Computed values

S2 Sn1, freestanding sheet, ε_biax = +4.5% in plane | rSCAN | electron effective mass m* 0.42 m_e
ScZnInC2 in P-4m2 | DFT-PBE (remark: doubtful: the gap is so narrow that the bands may be inverted) | electron effective mass m* 0.09 m_e
B-Nb2O5, [100] axis strained uniaxially by -0.5% | DFT-PBEsol | electron effective mass m* 1.23 m_e [experimental value: unstrained Nb2O5 (phase not stated): electron mass 3 m_e (density-of-states)]
WSeTe in Cm, +1.6% biaxial strain in the (001) plane, other dimensions held | rVV10 | electron effective mass m* 0.55 m_e
Al1 B1 N2 in P3m1, +2% isotropic strain within the (0001) plane | DFT (LDA) | electron effective mass m* 0.50 m_e
As1 Li5 O1 in F-43m | DFT (r2SCAN) | electron effective mass m* 0.15 m_e
Al5 N6 Sc1 in C2/m, [010] axis strained uniaxially by +1% | mBJ (remark: doubtful) | electron effective mass m* 0.62 m_e
Cd1 Na2 Se4 Sn1 in I-42m | DFT-PBEsol | electron effective mass m* 0.18 m_e
Ba1 Hf2 O6 Sr1 in P4/mmm, under an applied pressure of 6 GPa | DFT (r2SCAN) | electron effective mass m* 0.47 m_e
zircon-type ScPO4, +0.5% isotropic strain within the (001) plane | DFT-PBEsol (remark: doubtful) | electron effective mass m* 4.01 m_e
Ba2 O6 Ti1 Zr1 in Fm-3m, under an applied pressure of 10 GPa | DFT (r2SCAN) | electron effective mass m* 0.62 m_e
LaYAl2O6 in I-42m, +3% biaxial strain in the (100) plane, other dimensions held | DFT-PBEsol | electron effective mass m* 0.68 m_e